Compound	Symmetry	Functional	Modulus of rigidity (Hill average) [GPa]	VRH-averaged elastic modulus E [GPa]	Elastic stiffness coefficient c11 [GPa]	Elastic stiffness coefficient c12 [GPa]	Elastic stiffness coefficient c13 [GPa]	Elastic stiffness coefficient c33 [GPa]
ScZrH4	#166	PET-MAD-S 1.6 (machine-learned potential)	62.51	152.0	181.3	53.94	33.88	197.2
Cr4Sn2CN	#164	PET-OMat-S (machine-learned potential)	49.70	130.2	186.3	90.83	70.21	194.3